DFT results

compound; space group; method; remark; result
orthorhombic BeSi4O9; Ccc2; r2SCAN; -; volume 12.4 Å³/atom
rhombohedral AlSi2P; R3m; r²SCAN+rVV10; -; volume 20.4 Å³/atom
rhombohedral neodymia (Nd2O3); R-3c; r2SCAN; 4f moments left out; net moment 0.00 μB/atom
InAlSe3; Cc; r2SCAN; -; net moment 0.00 μB/atom